Calculated properties

We ran r2SCAN on CrPd₂Pt (No. 123) and found that its bulk modulus is 188 GPa.

We ran r2SCAN on MnCoB₃ (No. 63) and found that its bulk modulus is 247 GPa.

We ran r2SCAN on Y₆Pt₁₃Ga₄ (No. 229) and found that its bulk modulus is 158 GPa.

We ran r2SCAN on La₅MgGa₄ (No. 123) and found that its bulk modulus is 49 GPa.

We ran r2SCAN on La₅Mg (No. 189) and found that its bulk modulus is 26 GPa.

We ran r2SCAN on Gd3Ag2Al7 (R-3m) and found that its bulk modulus is 89 GPa.

When Y₂Fe₂In (No. 65) is calculated with r2SCAN, the bulk modulus is 69 GPa.

When Ba₂MgIn₃Sn₄ (No. 115) is calculated with r2SCAN, the bulk modulus is 41 GPa.

We ran r2SCAN on NbFe₆P₄ (No. 187) and found that its bulk modulus is 163 GPa.

We ran r2SCAN on Rh4Pt3 (Imm2) and found that its bulk modulus is 271 GPa.

When ScRh₅Zn₄ (No. 123) is calculated with r2SCAN, the bulk modulus is 183 GPa.

We ran r2SCAN on magnesium gallium oxide (No. 160) and found that its bulk modulus is 187 GPa. As measured, MgGa2O4 (spinel, Fd-3m) has a bulk modulus of 192 GPa (single crystal, 298 K, calculated from measured stiffnesses).

We ran r2SCAN on LaZnBiO (No. 129) and found that its bulk modulus is 61 GPa.

We ran r2SCAN on Nb₆FeAs₂ (No. 189) and found that its bulk modulus is 189 GPa.

We ran r2SCAN on Cu₃FeS₄ (No. 121) and found that its bulk modulus is 86 GPa.

We ran r2SCAN on La3Co7B2 (C2/m) and found that its bulk modulus is 105 GPa.

When DyScSb (P4/nmm) is calculated with r2SCAN+rVV10, the bulk modulus is 77 GPa.

When Zr₅TaSb₂ (No. 140) is calculated with r2SCAN, the bulk modulus is 109 GPa.

When sodium zinc antimonide (No. 129) is calculated with r2SCAN, the bulk modulus is 34 GPa.

We ran r2SCAN+U on CrSn(PO₄)₂ (No. 11) and found that its bulk modulus is 42 GPa.

When Bi₆MoO₁₂ (No. 148) is calculated with r2SCAN, the bulk modulus is 69 GPa.

When AgCu₂NbSe₄ (No. 111) is calculated with r2SCAN+rVV10, the bulk modulus is 35 GPa.

When CuCdVO4 (Cmcm) is calculated with r2SCAN, the bulk modulus is 116 GPa.

We ran r2SCAN on niobium iron antimonide (No. 216) and found that its bulk modulus is 179 GPa.

We ran r2SCAN on Ti₂PdZn₈ (No. 12) and found that its bulk modulus is 113 GPa.

We ran r2SCAN on La₃PdSi₂ (No. 62) and found that its bulk modulus is 56 GPa.

We ran r2SCAN on Sr₂BiIrO₆ (No. 148) and found that its bulk modulus is 133 GPa.

When Sc₆GeSb₂Se₃ (No. 12) is calculated with r2SCAN, the bulk modulus is 76 GPa.

When MgWF₆ (No. 148) is calculated with r2SCAN+U, the bulk modulus is 22 GPa.

We ran r2SCAN on SrCF (No. 12) and found that its bulk modulus is 57 GPa.

When TiTaMnRh (No. 99) is calculated with r2SCAN, the bulk modulus is 224 GPa.

When Ti₄Co₅Ga (No. 123) is calculated with r2SCAN, the bulk modulus is 164 GPa.